First-principles data

scalar-relativistic CCSD(T) predicts that the F + Bi system (two neutral atoms in free space) (lowest-energy state found, with respect to the isolated atoms) (remark: not checked against measurements) has an interatomic potential at 0.8 Å of 236.6 eV.
r2SCAN+rVV10 gives ZnO (wurtzite), Ca content 25% of cation sites ((0001)-oriented film at -1% biaxial strain, single Zn₃₆Ca₁₂O₄₈ special quasirandom structure) (remark: not checked against measurements) a lattice constant a of 3.337 angstrom and a lattice parameter c of 5.278 angstrom.
r²SCAN gives a Zn atom (bonded to 4 O at 1.91 to 2.03 Å) in In-Ga-Zn oxide (amorphous, 2:1:2 metal atomic ratio) (sample 3, generated by quenching, no defect introduced) (remark: such values missed their lab check; a learned potential made the glass) a ⁶⁷Zn quadrupole coupling constant (C_Q) of 8.4 MHz and a η (EFG) of 0.88.
HSE06 on r2SCAN geometries predicts that an O atom (bonded to 4 In; 2.84 Å from the defect) at interstitial H (charge -1; as H on metal; nearest metals In at 1.8 Å, In at 2.0 Å, In at 2.2 Å, In at 3.0 Å and In at 3.4 Å) in In₂O₃ in the amorphous state (remark: such values missed their lab check; a learned potential made the glass; usually not the lowest form at this charge; includes a lasting rearrangement of the glass) has an oxygen-17 quadrupolar coupling C_Q of 3.22 MHz.